First-principles data

With DFT-HSE06, we obtain for an N dangling bond (backed by two Si) near the interface of Si₃N₄ on Si(001) (1.6 Å into the amorphous Si3N4 from interface 2, total charge -1, reaction: N-H → bare N + H in a nearby bond) (remark: one path at one site in one model; the bonds that change differ from those named; not checked against measurements) an energy of the transition state relative to the neutral passivated site alone and an electron at the conduction edge of Si of 2.95 eV.